Calculated properties

We ran r²SCAN on a Ga atom (bonded to 4 O; 3.87 Å from the defect) at interstitial H (charge -1; as a hydroxyl; nearest metals Zn at 2.2 Å, Zn at 2.3 Å, Ga at 2.4 Å, In at 2.7 Å and In at 3.0 Å) in InGaZnO4 with an amorphous structure (remark: not checked against measurements; a learned potential made the glass; it may ionize in a larger cell; metals trap two of the electrons, and in HSE06 such forms are almost never as stable as charge +1; includes a lasting rearrangement of the glass; without the cell's charged background, about 0.2 eV higher per unit of positive charge; with the core hole its sign may differ) and found that its ΔEB(Ga 1s, initial state) with respect to the pristine-film Ga average is -0.26 eV and its initial-state ΔBE(Ga 1s) vs. the same atom without the defect is -0.05 eV.